## surface-hydroxylated (0001) α-Al2O3 (areal density of bridging OH = 15.3 nm⁻²), surface Al atom (bonded to 5 O; 1.4 Å below the adsorbate-free surface's top heavy atom) beside the adsorbed product of the step O-H* + MoF6 → O-MoF5* + HF, θ = 0.73 nm⁻²
HSE06 ΔSCF on r2SCAN+rVV10 geometries results
remark: its lab check passed, but had no case like this; its calibration, in a metal, may not carry over; the product may have lower forms
core-level Al 2p3/2 binding energy (from the vacuum level of the adsorbate-free surface, calibrated to one measured line): 78.03 eV